Simulation summary

crystal	space group	method	gap slope with pressure [meV/GPa]	calculated gap slope with log volume [eV]	calculated least direct gap slope with log volume [eV]	hydrostatic bulk modulus [GPa]
Sr5As4	Cmce, no. 64	r2SCAN+rVV10	-36.7	1.60	0.75	43.5
Ca2Ga2O5	Ima2, no. 46	r2SCAN	38.2	-5.53	-5.53	145